| compound | space group | system | method | remark | result |
|---|---|---|---|---|---|
| Si0.5Ge0.5(100) with OH on the Si atom and H on the Ge atom of every dimer, alternating sides along the row | - | band of the Si-O stretch of O bonded to Mo and Si (mixed with the Mo-O stretch of O bonded to Mo and Si; bend of GeH bonded to three Si; one mode per cell) at the reacting site after the step O-H* + MoO2Cl2 → O-MoO2Cl* + HCl, cell area 1.2 nm² | r²SCAN+rVV10 | one random arrangement of the alloy; the product may have lower forms | harmonic frequency 517 1/cm |
| GaN(10-10) with all Ga on-top sites singly occupied by NH2 and all N on-top sites by H | - | band of the Ga-N stretch of NH2 bonded to Ga (2 modes per cell) at the reacting site before the step N-H* + SiMe3(NMe2) → N-SiMe3* + HNMe2, cell area 1.0 nm² | rev-vdW-DF2 | - | harmonic vibrational frequency (intensity-weighted average) 574 1/cm |
| otherwise H-covered Si(110) | - | band of the bend of SiH bonded to three Si (4 modes per cell) beside the reacting site before the step SiH2Cl2(g) → SiHCl2* + H* (at two bonded surface atoms (bare Si and bare Si)), 1.3 nm² cell | r²SCAN+rVV10 | - | harmonic vibrational frequency (intensity-weighted average) 634 1/cm; harmonic wavenumber with deuterium substituted for hydrogen 471 1/cm |
| pristine Ru(0001) slab | - | band of the skeletal bend at CH bonded to two C and Ru (the lower in wavenumber of 2 such; one mode per cell) at the reacting site before the step C5H5* → C5H4* + H* (earlier: Cp is adsorbed alone), cell area 1.0 nm² | r²SCAN+rVV10 | such values missed their lab check in r2SCAN+rVV10 | harmonic frequency 593 1/cm; harmonic wavenumber with deuterium substituted for hydrogen 510 1/cm |
| hexagonal La2O3 | - | N–Al complex (N_O–Al_La), charge -1, at a 4-fold site of O, C1 but nearly Cs symmetry, local vibrational mode: the highest of 4, shared by the defect's Al and N | DFT (r2SCAN) | its lab check passed, but had no case like this | harmonic vibrational frequency 700 1/cm; harmonic frequency ω with nitrogen-15 substituted for the defect's nitrogen-14 atom 684 1/cm; harmonic vibrational frequency with ¹⁸O substituted for ¹⁶O at an O site 1.84 Å from the defect Al atom 699 1/cm |
| zincblende InP | - | O–O complex (O_P–O_P), charge +2, C2v symmetry, local vibrational mode: the 2nd highest of 6, shared by the defect's O and O | DFT (r2SCAN) | the structure may be metastable in r2SCAN | harmonic vibrational frequency 393 1/cm; vibrational wavenumber in the harmonic approximation using a cell with 64 sites and a single k point 399 1/cm; vibrational frequency in the harmonic approximation with both oxygen atoms of the defect as oxygen-18 rather than oxygen-16 374 1/cm |
| 4H-SiC | P63mc | Mg on Si's site next to Si on C's site, 4H polytype, charge +4, Cs symmetry, local vibrational mode: the 2nd highest of 2 found about its light atoms, mostly of atoms other than the defect's Si, in a phonon gap | DFT (r2SCAN) | its lab check passed, but had no case like this; further local modes may be missing | harmonic vibrational frequency 651 1/cm; harmonic vibrational frequency with silicon-30 substituted for the defect's silicon-28 atom 650 1/cm |
| α-cristobalite SiO2(101) with 4.9 single silanols per nm² | - | band of the bend of OH bonded to Si (mixed with the Si-O stretch of OH bonded to Si; the lower in wavenumber of 2 such; one mode per cell) at the reacting site before the step O-HfCl3* + tBuOH → O-HfCl2(OtBu)* + HCl (earlier: HfCl4 binds at O-H and loses Cl as HCl), 1.6 nm² cell | r²SCAN+rVV10 | such values missed their lab check in r2SCAN+rVV10 | harmonic frequency 874 1/cm |
| CaF2 | Fm-3m | O on F's site next to a vacancy of F, charge -1, C2v symmetry, local vibrational mode: the 2nd highest of 3 | PBEsol at r²SCAN's lattice | - | harmonic vibrational frequency 455 1/cm |
| ferroelectric orthorhombic HfO2 | - | N on the O site, charge +3, at a 3-fold site of O, C1 symmetry, local vibrational mode: the highest of 2, mainly a stretch of O-N | PBEsol at r²SCAN's lattice | its lab check passed, but had no case like this | harmonic vibrational frequency 929 1/cm |
| amorphous InGaZnO4 with 6.9 OH per nm² | - | band of the bend of OH bonded to two Zn (one mode per cell) at the reacting site before the step O-HfCl3* + H2O → O-HfCl2(OH)* + HCl (earlier: HfCl4 binds at O-H and loses Cl as HCl), 1.2 nm² cell | rev-vdW-DF2 | such values missed their lab check in r2SCAN+rVV10; one small patch, and a learned potential made the glass; other bonds also changed, which the equation doesn't show | harmonic frequency 791 1/cm |
| pristine Rh(111) slab | - | band of the antisymmetric deformation of CH3 bonded to Al and Rh (the lower in wavenumber of 2 such; one mode per cell) at the reacting site before the step Cl* + AlMe2* → AlMe2Cl (earlier: AlMe2Cl monomer dissociates at its bond to Cl), cell area 1.0 nm² | r²SCAN+rVV10 | such values missed their lab check in r2SCAN+rVV10 | harmonic frequency 1402 1/cm; harmonic wavenumber with deuterium substituted for hydrogen 1022 1/cm |
| Mo(110) with O occupying threefold hollows at half-monolayer coverage, (2×1) | - | gain peak (mostly the symmetric N-H stretch of NH2 bonded to Mo and N) in the infrared difference spectrum (after less before, reacting groups only, field normal to the surface, 20 cm-1 line width) of the step N2H4 → NHNH2* + H* (N2H4 dissociates at a bond to H), cell area 1.1 nm² | r²SCAN+rVV10 | such values missed their lab check in r2SCAN+rVV10; the product may have lower forms | harmonic frequency 3341 1/cm |
| NH2/NH-terminated β-Si3N4(0001) (6.0 NH2 nm⁻², 6.0 NH nm⁻²) | - | band of the rock of CH3 bonded to C (mixed with the C-C stretch of CH3 bonded to C; 2 modes per cell) at the reacting site after the step N-H* + Ru(EtCp)(dmpd) → N-Ru(EtCp)* + Hdmpd (dmpd = 2,4-dimethylpentadienyl), cell area 1.5 nm² | rev-vdW-DF2 | such values missed their lab check in r2SCAN+rVV10; the product may have lower forms | harmonic vibrational frequency (intensity-weighted average) 1044 1/cm |
| (2×1)-reconstructed Si0.75Ge0.25(001) surface terminated with hydrogen except at the reaction site | - | band of the rock of SiH3 bonded to Si (mixed with the motion of the slab's own bonds; 4 modes per cell) at the reacting site after the step Si2H6(g) → SiH3* + SiH3* (at the two atoms of one dimer (bare Si and bare Si)), cell area 2.4 nm² | rev-vdW-DF2 | the product may have lower forms | harmonic vibrational frequency (intensity-weighted average) 502 1/cm |
| bare W(110) | - | band of the symmetric C-H stretch of CH2 bonded to C and Ru (2 modes per cell) at the reacting site after the step Ru(dmbd)(CO)3 → Ru(dmbd)(CO)2* + CO* (dmbd = 2,3-dimethylbutadiene), 1.1 nm² cell | DFT-PBEsol | such values missed their lab check in r2SCAN+rVV10; the product may have lower forms | harmonic vibrational frequency (intensity-weighted average) 3034 1/cm |
| hydroxylated α-Al2O3(0001), with 15.3 bridging OH per nm² | - | band of the antisymmetric Al-O stretch of OH bonded to two Al (one mode per cell) at the reacting site after the step O-H* + O-HfCl3* → (O)2HfCl2* + HCl (earlier: HfCl4 binds at O-H and loses Cl as HCl), 1.4 nm² cell | r²SCAN+rVV10 | such values missed their lab check in r2SCAN+rVV10; the product may have lower forms; less sure, as it couples to atoms that were held | harmonic frequency 618 1/cm |
| AlN(10-10) with all Al on-top sites singly occupied by NH2 and all N on-top sites by H | - | band of the antisymmetric N-C stretch of CH3 bonded to N (the higher in wavenumber of 2 such; 2 modes per cell) at the reacting site after the step N-H* + Hf(NMe2)4 → N-Hf(NMe2)3* + HNMe2, cell area 0.9 nm² | r²SCAN+rVV10 | noisy force constants; the product may have lower forms | harmonic vibrational frequency (intensity-weighted average) 1171 1/cm; harmonic wavenumber with deuterium substituted for hydrogen 1169 1/cm |
| HfSiO4 | I4_1/amd | vacancy–F complex (V_Hf–F_O), charge -1, C1 symmetry, local vibrational mode: the 2nd highest of 3 found about its light atoms, mainly a stretch of Si-O, in a phonon gap | PBEsol at r²SCAN's lattice | its lab check passed, but had no case like this | harmonic vibrational frequency 751 1/cm |
| pristine Al(111) slab | - | band of the antisymmetric C-H stretch of CH3 bonded to Si (4 modes per cell) at the reacting site after the step SiMe3* → SiMe2* + Me* (earlier: SiMe3(NMe2) dissociates at its bond to NMe2), cell area 1.1 nm² | DFT-PBEsol | such values missed their lab check in r2SCAN+rVV10; the product may have lower forms | harmonic vibrational frequency (intensity-weighted average) 3015 1/cm |
| hydroxyl-terminated bixbyite Y2O3(111) with 3.1 bridging OH groups per square nanometer | - | band of the symmetric Mo-O stretch of O bonded to Mo and Y (one mode per cell) at the reacting site after the step O-H* + MoO2Cl2 → O-MoO2Cl* + HCl, cell area 1.9 nm² | rev-vdW-DF2 | such values missed their lab check in r2SCAN+rVV10; the product may have lower forms | harmonic frequency 938 1/cm |
| zincblende GaAs | - | H–Mg complex (H_i–Mg_Ga), charge 0, Cs symmetry, local vibrational mode: the 3rd highest of 5, shared by the defect's Mg and H | HSE06 at r²SCAN's lattice | the cell may be too small | vibrational wavenumber in the harmonic approximation using a cell with 64 sites and a single k point 410 1/cm |
| Ir(111), with a quarter layer of O in fcc hollows (2×2) | - | band of the antisymmetric Ir-O stretch of O bonded to two Ir and Ru (one mode per cell) at the reacting site after the step RuCp2 → Ru(C5H5)* + C5H5*, 1.0 nm² cell | rev-vdW-DF2 | such values missed their lab check in r2SCAN+rVV10; the product may have lower forms | harmonic frequency 289 1/cm |
| Ge(111) with a full monolayer of H in on-top sites | - | band of the skeletal bend at Mo bonded to Cl, Ge and two O (one mode per cell) at the reacting site after the step Ge-H* + MoO2Cl2 → Ge-MoO2Cl* + HCl, cell area 1.2 nm² | r²SCAN+rVV10 | the product may have lower forms | harmonic frequency 328 1/cm; harmonic wavenumber with deuterium substituted for hydrogen 328 1/cm |
| romarchite (SnO) | - | H–Na complex (H_i–Na_Sn), charge 0, C1 symmetry, local vibrational mode: the highest of 3, mainly a stretch of O-H | RPBE at r²SCAN's lattice | - | harmonic vibrational frequency 3326 1/cm |
| pristine Cu(111) slab | - | band of the symmetric C-H stretch of CH3 bonded to Si (3 modes per cell) at the reacting site after the step SiMe3(NMe2) → SiMe3* + NMe2*, cell area 0.9 nm² | r²SCAN+rVV10 | such values missed their lab check in r2SCAN+rVV10; the product may have lower forms | harmonic vibrational frequency (intensity-weighted average) 2977 1/cm; fundamental frequency in the Morse oscillator model 2842 1/cm; harmonic wavenumber with deuterium substituted for hydrogen 2136 1/cm |
| 2H-WSe2 | - | vacancy–O complex (V_Se–O_Se), 2H polytype, at the measured lattice, charge 0, C3v symmetry, local vibrational mode: the highest of 2 | DFT-PBEsol | - | harmonic vibrational frequency 556 1/cm |
| sphalerite (ZnS) | - | Na–Al complex (Na_Zn–Al_Zn), charge 0, Cs symmetry, local vibrational mode: the highest of 5 found about its light atoms, mainly a stretch of S-Al | RPBE at r²SCAN's lattice | the defect has a further local mode, which wasn't calculated | vibrational wavenumber in the harmonic approximation using a cell with 64 sites and a single k point 471 1/cm |